Computed values

PbGeTe2 in R3m, No. 160 was studied in r²SCAN+rVV10, where its mass density equals 7.29 g/cm³ and its E_coh equals 3.27 eV per atom.

the NbIr3 (110) surface in Pm-3m, No. 221 was studied in r2SCAN meta-GGA, where its E_surf equals 3.3 J m⁻².

Within r2SCAN meta-GGA, MgCd in Pmma, No. 51 is found to have a computed band-gap energy of 0.0 eV.

Within r2SCAN meta-GGA, ZnIn2Al2O7 in R3m, No. 160 is found to have a shear modulus G of 78 GPa and a Young modulus of 206 GPa.

TlCdAsS3 in Cmce, No. 64 was studied in r²SCAN+rVV10, where its net spin moment equals 0.0 μB/atom.

LaCuGa in Pnma, No. 62 was studied in DFT (PBEsol), where its formation energy per atom equals -0.5 eV per atom.

Zr4ICl3 in Pm was studied in optB86b-vdW, where its volume equals 24 Å^3/atom.

Within r2SCAN meta-GGA, Nd8CdS9F8 in I4/mmm, No. 139 is found to have a mass density of 5.96 g/cm³.

Within r2SCAN meta-GGA, mertieite (Pd8Sb3) is found to have a formation energy per atom of -0.5 eV per atom.

Within G0W0@r²SCAN, Tl3NbS4 in I-43m, No. 217 is found to have a computed E_g (G0W0) of 3.49 eV. Experiment gives Tl3NbS4 (I-43m) an optical gap of 2.5 eV (optical transmittance edge).

Within DFT (PBEsol), LiYPtSn in F-43m, No. 216 is found to have a formation energy per atom of -1.0 eV per atom.

Ba2Ag6S5 in P-1, No. 2 was studied in r2SCAN meta-GGA, where its volume equals 23 Å^3/atom.

Within r2SCAN meta-GGA, Rh2Ir2Pt in C2/m, No. 12 is found to have a mass density of 18.37 g/cm³, an E_coh of 6.16 eV per atom and a density of states at the Fermi level of 1.148 per eV per atom.

HoPdCu4 in F-43m, No. 216 was studied in r2SCAN meta-GGA (remark: 4f moments left out), where its net spin moment equals 0.0 μB/atom.

Within PBEsol, Cu: the Cu(111) surface with 3 O added, structure c70007 is found to have an E − E_initial of -0.38 eV.

NdNi2As2 in I4/mmm was studied in r2SCAN meta-GGA (remark: 4f moments left out), where its net spin moment equals 0.0 μB/atom.

Within optB86b-vdW, TlScF6 in R-3, No. 148 is found to have a mass density of 5.07 g/cm³ and an energy relative to the most stable decomposition products of 26 meV atom⁻¹.

MgPt2Zn in P4/mmm, No. 123 was studied in r2SCAN meta-GGA, where its formation energy per atom equals -0.8 eV per atom.

Within r2SCAN meta-GGA, LaYAl2O6 in P2_1/m, No. 11 is found to have a formation energy per atom of -3.6 eV per atom.

Within r2SCAN meta-GGA, Si: silicon with 2 C added and 4 Si removed, in charge state −2, structure 3c7b0e is found to have an E − E_initial of -2.38 eV.

Within r2SCAN meta-GGA, Li2CaSiSe4 in I-42m is found to have a mass density of 3.66 g/cm³, an energy relative to the most stable decomposition products of 17 meV atom⁻¹ and an E_coh of 3.83 eV per atom.

Within HSE06 hybrid DFT, TaS2Cl2 in C2/m, No. 12 is found to have a computed band-gap energy of 2.2 eV.

Within r²SCAN+rVV10, Sn2TeO7 in P2_12_12, No. 18 is found to have a mass density of 6.84 g/cm³, an energy relative to the most stable decomposition products of 38 meV atom⁻¹ and an E_coh of 4.48 eV per atom.

Within r2SCAN meta-GGA, Pr4Zn2P2O5 in R-3m, No. 166 is found to have an elongation of the Wulff shape of 1.